Simulation summary

We ran r2SCAN on Ga₂Fe₂Mn₆VTi₆Si (C2/m, monoclinic) and found that its B0 is 108 GPa.

When Mg₂BaSb₂ (P3̄m1, trigonal) is calculated with r²SCAN+rVV10, the B0 is 41 GPa.

When Mn₃YO₅ (P6₃/mmc, hexagonal) is calculated with r2SCAN, the B0 is 146 GPa.

We ran r²SCAN+U on monoclinic V₂O₃ and found that its B0 is 216 GPa. In experiments on V2O3 (α-Al2O3 type (trigonal), R-3c), the bulk modulus is 167.82 GPa (single crystal, 298 K, isothermal, Hill average, ultrasonic pulse).